Relaxed structures from a DFT study of these cases:
- perovskite KTaO3 with 1 Nb for Ta in 8 formula units; stress-free
- perovskite KNbO3; stress-free

They can include metastable forms, forms that only their symmetry keeps from distorting, and reference structures, such as a clean host or a free molecule. Many lattices were held, and may come from another functional. Learned potentials proposed many of the starting structures, and made any amorphous part.

A crystal, started in the perovskite structure (K8NbTa7O24), relaxed in PBEsol with the lattice free:
{"group": "R3m", "cell": {"a": 11.279, "c": 13.816}, "sites": [["K", "3a", 0, 0, 0.499], ["K", "3a", 0, 0, 0.9988], ["K", "9b", 0.0004, 0.5002, 0.499], ["K", "9b", 0.1668, 0.3335, 0.3325], ["Nb", "3a", 0, 0, 0.7448], ["O", "9b", 0.0832, 0.1664, 0.6676], ["O", "9b", 0.0834, 0.1667, 0.1668], ["O", "9b", 0.1666, 0.0833, 0.3335], ["O", "9b", 0.1668, 0.0834, 0.8343], ["O", "18c", 0.083, 0.4162, 0.6673], ["O", "18c", 0.0838, 0.4171, 0.1673], ["Ta", "3a", 0, 0, 0.2489], ["Ta", "9b", 0.1667, 0.3334, 0.0823], ["Ta", "9b", 0.168, 0.3359, 0.581]]}

A crystal, started in the perovskite structure (K8NbTa7O24), relaxed in r2SCAN+rVV10 with the lattice free:
{"group": "R3m", "cell": {"a": 11.267, "c": 13.8}, "sites": [["K", "3a", 0, 0, 0.4992], ["K", "3a", 0, 0, 0.9991], ["K", "9b", 0.0003, 0.5001, 0.4993], ["K", "9b", 0.1667, 0.3334, 0.3327], ["Nb", "3a", 0, 0, 0.7454], ["O", "9b", 0.0833, 0.1665, 0.6674], ["O", "9b", 0.0834, 0.1667, 0.1667], ["O", "9b", 0.1666, 0.0833, 0.3333], ["O", "9b", 0.167, 0.0835, 0.8341], ["O", "18c", 0.083, 0.4162, 0.6671], ["O", "18c", 0.0838, 0.417, 0.1671], ["Ta", "3a", 0, 0, 0.2492], ["Ta", "9b", 0.1667, 0.3334, 0.0826], ["Ta", "9b", 0.1679, 0.3358, 0.5814]]}

A crystal, started in the perovskite structure (K8NbTa7O24), relaxed in LDA with the lattice free:
{"group": "Pm-3m", "cell": {"a": 7.914}, "sites": [["K", "8g", 0.2503, 0.2503, 0.2503], ["Nb", "1b", 0.5, 0.5, 0.5], ["O", "6e", 0, 0, 0.25], ["O", "6f", 0.2501, 0.5, 0.5], ["O", "12h", 0, 0.25, 0.5], ["Ta", "1a", 0, 0, 0], ["Ta", "3c", 0, 0.5, 0.5], ["Ta", "3d", 0, 0, 0.5]]}
